According to DFT-HSE06, orthorhombic Ti3C (titanium carbide) (Cmmm, orthorhombic) has a lowest optical phonon at the zone centre (negative if imaginary) of 198.4 cm⁻¹.